formula  space group  method  remark  computed energy band gap [eV]
CH3Cl  Cmc2_1  HSE06+D3  -  7.2
Ag2SnSiTe4  C2  PBEsol  doubtful: the gap is so narrow that the bands may be crossed or inverted  0.1